First-principles data

We ran r2SCAN ΔSCF on r2SCAN+rVV10 geometries on a Hf atom (in Cl2HHfO2; bonded to 2 O and 2 Cl, and to 2 O of the surface) of the adsorbed product of the step O-HfCl3* + H2O2 → O-HfCl2(OOH)* + HCl (earlier: HfCl4 binds at O-H and loses Cl as HCl) on α-cristobalite SiO<sub>2</sub>(101) slab with single (Q3) silanols at a coverage of 4.9 nm⁻² (coverage 0.61 per nm²) (remark: its lab check passed, but had no case like this; its calibration, in a metal, may not carry over; the product may have lower forms; less sure for a transition metal in a compound) and found that its Hf 4f7/2 binding energy (referenced to the vacuum level of the adsorbate-free surface, calibrated to one measured line) is 23.23 eV.